| Crystal | Symmetry | System | Theory | V/N [Å3/atom] |
|---|---|---|---|---|
| AgAu$_3$Bi$_4$O$_8$ (silver gold bismuth oxide) | Imm2 | - | r2SCAN meta-GGA | 18.0 |
| Tl4SnSe8 | R3m | -0.75% uniaxial strain along [0001] | PET-OMAD-S+D3(BJ) (machine-learned potential) | 27.0 |
| Ac2NOCl | P3m1 | - | DFT (PBEsol) | 22.6 |
| Ag$_3$NbSe$_2$Te$_2$ | Fmm2 | - | r2SCAN+rVV10+SOC | 25.9 |
| Ta3Ru2CN4 | P3m1 | - | HSE12s | 10.7 |
| Ag-Zn compound AgZn$_5$ | F$\bar{4}$3m | - | SOGGA | 14.3 |
| Hf-Mn-Pd compound Hf$_3$Mn$_2$Pd | P4/mmm | (110) in-plane biaxial strain of -1% | DFT (PBEsol) | 15.9 |
| Ba$_2$TeSe | P4/mmm | - | AM05 | 34.2 |